First-principles data

Crystal & System & Theory & Remark & Mo–N separation at the saddle point for the bond that breaks [Å] & TS imaginary frequency (lower bound) [cm^-1] \\
\hline
bare W(110) & reaction Mo(NtBu)2(NMe2)2 → Mo(NtBu)(NMe2)2* + NtBu* (Mo(NtBu)2(NMe2)2 = bis(tert-butylimido)bis(dimethylamido)molybdenum), 1.48 nm² cell & r2SCAN+rVV10 & other bonds change too; the saddle covers only part of the step & 3.57 & 93 \\